First-principles data

ZnLiKSe2 [I-4m2] by r2SCAN -> Li–Se nearest-neighbor distance 2.51 Å, Zn–Se nearest-neighbor distance 2.51 Å, K–Se nearest-neighbor distance 3.52 Å
Hf2RuPdBi2 [I-42d] by r2SCAN -> Hf–Ru nearest-neighbor distance 2.74 Å, Ru–Bi nearest-neighbor distance 2.77 Å, Pd–Bi nearest-neighbor distance 2.78 Å
Sn12Pt11Sr6 [Ibam] by r2SCAN -> Pt–Sn nearest-neighbor distance 2.64 Å, Sr–Pt nearest-neighbor distance 3.21 Å
Mg7In2Al2 [C2/m] by r2SCAN -> distance between nearest aluminum atoms 2.88 Å, distance between nearest magnesium atoms 2.89 Å, Mg–Al nearest-neighbor distance 2.90 Å, Mg–In nearest-neighbor distance 2.92 Å
Mo3ZrNa2O12 [C2/c] by r2SCAN -> Mo–O nearest-neighbor distance 1.71 Å, Zr–O nearest-neighbor distance 2.15 Å, Na–O nearest-neighbor distance 2.41 Å
Ga2Sr3N4 [C2/c] by r2SCAN -> Ga–N nearest-neighbor distance 1.98 Å, Sr–N nearest-neighbor distance 2.58 Å
ReRb2OCl5 [I4mm] by r²SCAN+rVV10 -> Re–O nearest-neighbor distance 1.68 Å, Re–Cl nearest-neighbor distance 2.39 Å, Rb–Cl nearest-neighbor distance 3.41 Å
PuInPb2Br8 [P2/m] by r²SCAN+rVV10 -> Pu–Br nearest-neighbor distance 2.86 Å, Pb–Br nearest-neighbor distance 2.95 Å, In–Br nearest-neighbor distance 3.18 Å
FeAc2LiO6 [Fm-3m] by r²SCAN+U -> Fe–O nearest-neighbor distance 1.85 Å, Li–O nearest-neighbor distance 2.04 Å, Ac–O nearest-neighbor distance 2.76 Å
H7IO10S [P-1] by r²SCAN+rVV10 -> H–O nearest-neighbor distance 0.99 Å, S–O nearest-neighbor distance 1.45 Å, I–O nearest-neighbor distance 1.87 Å
CrMn3P6Te2O24 [P1] by r²SCAN+U -> P–O nearest-neighbor distance 1.49 Å, Mn–O nearest-neighbor distance 1.89 Å, Te–O nearest-neighbor distance 1.90 Å, Cr–O nearest-neighbor distance 1.92 Å
TaSeS [R3m] by r²SCAN+rVV10 -> Ta–S nearest-neighbor distance 2.47 Å, Ta–Se nearest-neighbor distance 2.60 Å